DFT-r2SCAN gives hexagonal Tb2Ni6GaAl9 (space group No. 191) a bulk resistivity at room temperature of 15.3 μΩ-cm.

DFT-r2SCAN predicts that tetragonal Rh2Zn3 (space group No. 139) has a bulk resistivity at room temperature of 8.3 μΩ-cm.